{"formula": "amorphous oxide with a metal composition of In:Ga:Zn = 2:3:1", "case": "O atom (neighbours Ga at 1.85 Å (which has 4 O), Zn at 1.94 Å (4 O), Zn at 2.04 Å (4 O), In at 2.39 Å (4 O); 2.77 Å from the defect) at an O vacancy (charge +1; the missing O was bonded to 2 In, 1 Ga and 1 Zn; nearest metals Zn at 1.6 Å, In at 1.9 Å, In at 2.4 Å, Ga at 2.6 Å and Ga at 3.7 Å)", "xc": "HSE06 on r²SCAN geometries", "remark": "a learned potential made the glass; it may ionize in a larger cell; this form is never the stable one in HSE06", "l = 0 component of the spin population in the atom's PAW augmentation sphere [electrons]": 0.012, "p-orbital spin population in the atom's PAW sphere [electrons]": 0.055}
{"formula": "amorphous MoO3 with 4.1 OH/nm² (model of the native oxide on Mo)", "case": "reaction OH* + EtOH → OEt* + H2O (EtOH = ethanol), surface cell area 1.46 nm²", "xc": "HSE06-D3(BJ)//r²SCAN+rVV10", "remark": "not checked against measurements; one patch of a glass that a learned potential made", "reaction energy to the fully separated products, referenced to the separated reactants [eV]": -0.22}
{"formula": "reaction [HfCl(OH)3(H2O)2] + Cl⁻ + H⁺ ⇌ [HfCl2(OH)2(H2O)2] + H2O in aqueous solution", "xc": "ωB97M-V/SMD//B3LYP-D4 with 12 explicit outer waters", "remark": "not checked against measurements, and ωB97M-V/SMD's mean absolute error on binding constants is 1.8 log units", "log_10 K (25 °C)": -0.4, "Δ_rG° at 25 °C [kJ mol⁻¹]": 2.4}
{"formula": "gallium–selenium neutral-atom pair in isolation", "case": "CM-frame energies, classical scattering off the repulsive wall of the lowest electronic state found", "xc": "scalar-relativistic MP2", "remark": "not checked against measurements", "momentum transfer cross-section σ_mt at a collision energy of 100 eV [Å²]": 3.77, "momentum transfer cross-section σ_mt at a collision energy of 300 eV [Å²]": 2.38}
{"formula": "Rh", "sg": "Fm-3m", "case": "isolated [111] nanowire with a diameter of 0.43 nm, made, 7 atoms per unit cell", "xc": "PBEsol on rescaled r²SCAN geometries", "remark": "functionals differ widely on its moments; a lower magnetic state may have been missed", "density of states at the Fermi level [states/(eV atom)]": 1.22}
{"formula": "cubic SrTiO3", "sg": "Pm-3m", "case": "As on Ti's site, with the pure elements as reservoirs", "xc": "r²SCAN with HSE06 band edges", "remark": "not checked against measurements", "midgap formation energy [eV]": 5.63, "equilibrium charge state for a mid-gap Fermi level [e]": 1}
{"formula": "aqueous Si–N cleavage of the Si(NH2)2F-NHSiH3 cluster model of SiN_x with water as the reactant and HF as the promoter", "case": "explicit solvation by 3 further H2O, 1 mol dm⁻³ etchant, by an associative mechanism", "xc": "ωB97M-V/C-PCM//B3LYP-D4", "remark": "this method missed its lab check", "Gibbs energy at 25 °C of the sixth reaction intermediate (adduct) minus that of the separated reactants [kJ mol⁻¹]": -46.2, "Gibbs energy of the seventh transition state relative to the separated reactants (Si-N breaks, 25 °C) [kJ/mol]": -33.5, "ΔG_PC relative to isolated reactants (T = 25 °C) [kJ mol⁻¹]": -69.2}
{"formula": "gaseous Mo(MeCp)(NO)", "case": "name: (methylcyclopentadienyl)(nitrosyl)molybdenum", "xc": "ωB97M-V//ωB97X-D3(BJ)", "remark": "not checked against measurements; a ground state's spin is unsure", "vertical EA [eV]": 0.99, "adiabatic electron affinity (AEA) [eV]": 1.26}
{"formula": "alpha-W", "case": "substitutional zinc atom (ZnW)", "xc": "r²SCAN", "remark": "the same calculation in PBEsol missed its lab check", "elastic dipole P, with P_ij = P δ_ij (positive for expansion of the host) [eV]": -3.4}
{"formula": "*CF2 → *CF + *F over Ir(111)", "xc": "RPBE//rev-vdW-DF2", "E_a from the adsorbed reactant [eV]": 0.40}
{"formula": "amorphous oxide with a metal composition of In:Ga:Zn = 3:2:1", "case": "O atom (bonded to 3 In at 2.10 to 2.15 Å), sample 2, generated by quenching, no defect introduced", "xc": "r²SCAN", "remark": "such values missed their lab check; a learned potential made the glass", "¹⁷O C_Q [MHz]": 4.61, "quadrupole asymmetry parameter η": 0.49}
{"formula": "hydroxylated monoclinic ZrO2(-111) facet bearing 4.5 bridging OH groups per square nanometer", "case": "reaction Zr(NMe2)4 → Zr(NMe2)3* + NMe2* (Zr(NMe2)4 = tetrakis(dimethylamido)zirconium) at a full inhibitor layer of acetic acid (bound by AcOH + OH* → C2H3O2* + H2O; 4.5 per nm²), less one molecule per cell,, surface cell area 1.33 nm²", "xc": "r²SCAN+rVV10", "remark": "not checked against measurements; in the adsorbed product the ligand only bridges to the surface", "reaction energy from the separated reactants to the adsorbed products [eV]": -0.31}